First-principles data

## YScPd (101̄0) surface in P6̄2m, hexagonal, 18.3 Å film
r2SCAN+SOC results
work function Φ: 2.80 eV

## Hf₅Te₄ (101) surface in I4/m, tetragonal, 14.1 Å film
HSE results
work function Φ: 3.66 eV

## CeCuOTe (100) surface in P4/nmm, tetragonal, 8.1 Å film
GGA-PBEsol results
work function Φ: 2.53 eV

## strontium mononitride (SrN) in C2/m, monoclinic, (010) surface, 9.3 Å film
GGA-PBEsol results
work function Φ: 2.09 eV

## Fe3B4 in Immm, (010) surface, 5.9 Å film
HSE results
remark: doubtful
work function Φ: 5.11 eV

## HfIrCoIn (110) surface in F4̄3m, cubic, 6.7 Å film
HSE results
remark: doubtful
work function Φ: 4.34 eV

## Sc4TiN5 in I4/mmm, (110) surface, 6.6 Å film
GGA-PBEsol results
work function Φ: 2.73 eV

## CaRhSb2 in P4/nmm, (101) surface, 7.9 Å film
WC results
work function Φ: 4.25 eV

## MnCu₂Zn₆ (100) surface in C2/m, monoclinic, 10.5 Å film
HSE results
remark: not the ground state
work function Φ: 3.91 eV

## VRh₃ (0001) surface in P6₃/mmc, hexagonal, 6.4 Å film
HSE12 results
work function Φ: 4.87 eV

## Co2PtNi4 in Imm2, (010) surface, 7.0 Å film
AM05 results
work function Φ: 4.62 eV

## RhPt2Ni2Al5 in P4/mmm, (110) surface, 4.2 Å film
HSEsol+SOC results
remark: doubtful: the k-mesh, or the interpolation on it, may be too coarse
work function Φ: 4.97 eV

## Sr2MgAg in P4/mmm, (110) surface, 5.5 Å film
HSE results
work function Φ: 2.42 eV

## Nb2W5 in R-3m, (0001) surface, 6.4 Å film
r²SCAN results
work function Φ: 4.25 eV

## Ba₄Sr₄Ca₅ (100) surface in I4/m, tetragonal, 22.2 Å film
r2SCAN+D3(BJ) results
work function Φ: 2.32 eV

## MgScRhZn (110) surface in F4̄3m, cubic, 4.5 Å film
HSE results
work function Φ: 3.28 eV

## HfTi₂C₂N (112̄0) surface in P3m1, trigonal, 9.3 Å film
rev-vdW-DF2 results
work function Φ: 3.79 eV

## FePt₈, (100) slab, about 8 Å thick ({110} on the underlying cubic axes), with Ag for the outermost Pt
GGA-PBEsol results
work function Φ: 4.42 eV

## LaCoNiP2, (100) film, about 8 Å thick, with Gd for the outermost La
GGA-PBEsol results
work function Φ: 4.19 eV

## PdIn₄ (101) surface in P4/nbm, tetragonal, 8.5 Å film
r²SCAN results
work function Φ: 4.22 eV

## GaAl₅ (112̄0) surface in P6̄m2, hexagonal, 8.5 Å film
DFT-LDA results
work function Φ: 4.19 eV

## La₃Y₂Au₃, (001) slab, about 11 Å thick (on the ordered crystal's own axes), with Sc for the outermost Y
WC results
work function Φ: 2.09 eV

## YNb₂B₆, (101̄0) slab, about 14 Å thick ({11-20} on the underlying hexagonal axes), with Ta for the outermost Nb
HISS results
work function Φ: 5.46 eV

## RuRhAlSi (110) surface in F4̄3m, cubic, 10.4 Å film
r2SCAN+D3(BJ) results
work function Φ: 4.93 eV

## Ta₃WSe₈, V_Se[0] (site 3 of 4) in a sheet, 36-atom cell
GGA-PBEsol results
remark: doubtful: a label or description may not fit the structure that was computed
work function Φ: 5.41 eV

## Pt4Ni5 in I4/mmm, (100) surface, 15.6 Å film
HSEsol results
remark: doubtful: the cells may be in different spin or electronic states, so their differences needn't come from the stated change
work function Φ: 4.68 eV

## Fe₃Co₄ (101) surface in I4/mmm, tetragonal, 8.3 Å film
GGA-PBEsol results
work function Φ: 4.31 eV

## Ba2SrZn2Ga2 in R-3m, (11-20) surface, 9.0 Å film
r²SCAN results
work function Φ: 2.71 eV

## WRu₅ (101̄0) surface in P6̄2m, hexagonal, 16.3 Å film
HSE12s results
work function Φ: 4.35 eV

## Y₆Rh₅Cu (010) surface in Cmmm, orthorhombic, 7.2 Å film
GGA-PBEsol results
work function Φ: 3.62 eV

## InAl8 in I4/mmm, (100) surface, 13.2 Å film
DFT-LDA results
work function Φ: 4.20 eV

## BaSrPdGa (112̄0) surface in R3m, rhombohedral, 6.7 Å film
r²SCAN results
work function Φ: 2.63 eV